Bi₂Ca₄O₉ [P-3c1] was studied in DFT (r2SCAN), where its Pugh ratio (K/G) equals 2.19, its longitudinal acoustic velocity equals 5.66 km/s, its shear wave velocity equals 3.02 km/s, its mean sound velocity vm equals 3.37 km/s, its Debye temperature (ΘD) equals 412 K and its minimum lattice thermal conductivity equals 1.1 W m-1 K-1.

Within r²SCAN+U+rVV10, FeBr₂ [C2/m] is found to have a minimum iron–bromine bond distance d_min of 2.63 Å.

Pt₂PdMg₄ [R-3m] was studied in DFT (r2SCAN), where its D(EF) with spin-orbit interaction equals 0.32 per eV per atom.

In₅Hf₂Mg [Pbam] was studied in DFT (r2SCAN), where its D(EF) with spin-orbit interaction equals 0.35 per eV per atom.

Within r²SCAN+rVV10, Ag₂RbCl₃ [Immm] is found to have a computed electronic band gap of 1.8 eV.

Bi₂VHf₆ [P-62m] was studied in DFT (r2SCAN), where its minimum hafnium–vanadium bond distance d_min equals 2.65 Å and its minimum hafnium–bismuth bond distance d_min equals 3.04 Å.

RbLaGeC₄N₈ [I-4] was studied in DFT (r2SCAN), where its in-plane electron effective mass m*ab equals 1.2 m_e and its electron effective mass along the c axis equals 1.4 m_e.

Within r²SCAN+rVV10, the 121Sb Mössbauer parameters of Sb₂Po₂S [R-3m] is found to have an isomer shift at Sb nuclei (InSb standard) of -6.39 mm/s, a Sb quadrupole coupling constant of 0.61 mm/s, a main component Vzz of the EFG tensor at Sb of -1.38 ×10²¹ V/m² and an electric field gradient asymmetry η at the antimony nucleus of 0.00.